Computed values

r2SCAN predicts that hexagonal BaRuO3 (#187) has a density of 6.57 g/cm³, an energy above the convex hull of competing phases of 29 meV atom⁻¹ and a cohesion energy of 5.39 eV/atom.
r2SCAN gives CsKAgTeBr (Cmc21) a clamped-ion permittivity ε_∞ computed with the r2SCAN functional of 4.60.